HSE06-D3(BJ)//r2SCAN+rVV10 run on Si(110), with one H on each top Si atom, etch step (*Si)SiCl3 → *SiCl + SiCl2(g) (SiCl2 leaving; once the site has reacted with 2 HCl), 1.25 nm² cell (remark: r2SCAN+rVV10 missed its lab check on desorption; may include the relief of strain in an etched pit) finished: reaction energy (to the separated products) = -0.06 eV